According to PBEsol, the (001) surface plane of tetratantalum hafnium pentacarbide (space group I4/m) (4.5 Å film) has a specific surface energy of 2.05 J m⁻².
At the HSE06 level, the (010) surface plane of CaLaIrCu (space group Amm2) (10.1 Å film) (remark: doubtful: it includes the strain energy of another functional's geometry) shows a specific surface energy of 1.10 J m⁻².
According to r2SCAN+SOC, the (100) surface of CaIr2GaSi (space group P4/nmm) (8.2 Å film) has a specific surface energy of 1.61 J m⁻².
At the r2SCAN level, the (100) surface of Fe2ZnAl (space group I-4m2) (5.4 Å film) shows a specific surface energy of 1.98 J m⁻².
According to PBEsol, the (100) surface of BaMnFeAs2 (space group I-4m2) (3.9 Å film) has a specific surface energy of 1.09 J m⁻².
According to r2SCAN, the (101) surface plane of BeAg2I4 (space group I-42m) (5.6 Å film) has a specific surface energy of 0.10 J m⁻².
According to LDA, the (11-20) surface of Ga3N2P (space group P3m1) (10.2 Å film) (remark: doubtful: it includes the strain energy of another functional's geometry) has a specific surface energy of 0.81 J m⁻².
At the SevenNet-0 (machine-learned potential) level, the (0001) surface of Co2Se3 (space group R-3c) (7.7 Å film) shows a specific surface energy of 0.24 J m⁻².
At the HSE06 level, the (010) surface of InGa2Al2Sb5 (space group Cm) (6.6 Å film) shows a specific surface energy of 0.56 J m⁻².
According to WC, the (010) surface plane of BaAgBiSe3 (space group P2_1/m) (8.5 Å film) (remark: doubtful: it includes the strain energy of another functional's geometry) has a specific surface energy of 0.54 J m⁻².
At the MACE-MPA-0+D3(BJ) (machine-learned potential) level, the (010) surface plane of barium zinc oxide (space group Pna2_1) (7.3 Å film) shows a specific surface energy of 0.74 J m⁻².
According to HSE06, the (10-10) surface plane of Ag5Cu4 (space group P-3m1) (9.6 Å film) (remark: doubtful: it includes the strain energy of another functional's geometry) has a specific surface energy of 0.89 J m⁻².
According to PET-MAD-S 1.6 (machine-learned potential), the (10-11) surface plane of BaCaBiBr (space group R-3m) (4.5 Å film) has a specific surface energy of 0.42 J m⁻².
According to PET-OMAD-S (machine-learned potential), the (10-10) surface plane of MgZn5Se4Te2 (space group P31m) (6.2 Å film) has a specific surface energy of 0.32 J m⁻².
According to PBEsol, the (11-20) surface plane of SrAuAs (space group P-6m2) (4.4 Å film) has a specific surface energy of 0.86 J m⁻².
According to PBEsol, the (101) surface plane of LaSc5Zn4 (space group P4/mmm) (13.1 Å film) has a specific surface energy of 1.47 J m⁻².